alpha-aluminum oxide, (H_{i} + N_{O}) complex, charge +1, spin 1/2, about C1 symmetry, nucleus: Al with 5 O at 1.83 to 1.94 Å, 1 N at 1.93 Å and 1 H at 2.06 Å, 1.93 Å from the atom with the most spin by DD-PBE0 on HSE06 geometries (remark: the isotropic part lacks core polarization) => a_iso(²⁷Al) -17.9 MHz, ²⁷Al dipolar hyperfine coupling b (A∥ = a_iso + 2b) 1.94 MHz
wurtzite aluminum nitride, Mg_{Al} defect, charge 0, spin 1/2, about C3v symmetry, nucleus: Al with 4 N at 1.89 to 1.90 Å, 2.87 Å from the atom with the most spin by HSE (remark: rough, as it's sensitive to the k-mesh; the isotropic part lacks core polarization) => a_iso(²⁷Al) 8.04 MHz, ²⁷Al dipolar hyperfine coupling b (A∥ = a_iso + 2b) 0.43 MHz